Computed values

BP (F-43m) at 3.12% Cd occupancy of the B site (1.3×10²¹ Cd atoms per cm³), without spin-orbit coupling, periodic arrangement of neutral dopant atoms, undoped bulk r2SCAN cell dimensions | TASK on r²SCAN geometries (remark: not checked against measurements; its carriers are neither clearly free nor bound; the valence band edge is ill-defined) | valence band edge shift due to doping (lowest split component) -0.831 eV | spectral weight of the lowest sublevel of the split valence band edge 32 % | doping-induced shift of the second-lowest VBM-derived level 0.480 eV | weight of the second-lowest split VBM level in the spectral function 63 %
Cd-doped InAlP2 (P-4m2, 3.12% of Al sites substituted, 3.4×10²⁰ cm⁻³), atomically ordered alloy, neutral dopants on a regular lattice, r2SCAN cell of the dopant-free crystal, SOC off | TASK on r²SCAN geometries (remark: not checked against measurements) | valence band edge shift due to doping (lowest split component) -0.345 eV | spectral weight of the lowest sublevel of the split valence band edge 9 % | doping-induced shift of the second-lowest VBM-derived level 0.065 eV | weight of the second-lowest split VBM level in the spectral function 89 %
3C-SiC (space group F-43m) doped with 1.5×10²¹ cm⁻³ Mn occupying 3.12% of the Si sites, without spin-orbit coupling, periodic arrangement of neutral dopant atoms, undoped bulk r2SCAN cell dimensions | TASK on r²SCAN geometries (remark: not checked against measurements) | doping-induced shift of the lowest level of the split valence band edge (majority spin) -0.196 eV | spectral weight of the lowest majority-spin VBM-derived level 80 % | ΔE on doping, 2nd-lowest split VBM level (majority spin) 1.378 eV | VBM spectral weight in the second lowest of its split levels (majority spin) 14 %
bismuth-doped diamond (Fd-3m, 1.56% of C sites substituted, 2.8×10²¹ cm⁻³), without spin-orbit coupling, periodic arrangement of neutral dopant atoms, undoped bulk r2SCAN cell dimensions | HSE06 on r²SCAN geometries (remark: not checked against measurements) | valence band edge shift due to doping (lowest split component) -1.344 eV | spectral weight of the lowest sublevel of the split valence band edge 19 % | doping-induced shift of the second-lowest VBM-derived level 0.301 eV | weight of the second-lowest split VBM level in the spectral function 75 %